Compound; Space group; Theory; Result
Cd2O6PdPu; C2/m; r²SCAN shifted to the HSE06 gap; "refractive index at 589 nm normal to the bc plane 2.52; c-axis refractive index at 589 nm 3.16; refractive index n_b at 589 nm 3.58"
CsAu(N3)4; C2/c; r²SCAN shifted to the HSE06 gap; "RI at 589 nm (35° from the c axis) 1.52; refractive index n_b at 589 nm 2.38; n (λ = 589 nm, E at 32° to a) 2.48"
HgILi; Cmcm; r²SCAN+rVV10 shifted to the HSE06 gap; "a-axis refractive index at 589 nm 2.02; refractive index n_b at 589 nm 2.30; c-axis refractive index at 589 nm 2.67"
NaO6Si2Tb; P2_1/c; r²SCAN shifted to the HSE06 gap; "RI at 589 nm (6° from the c axis) 1.62; refractive index n_b at 589 nm 1.63; RI at 589 nm (almost normal to the bc plane) 1.65"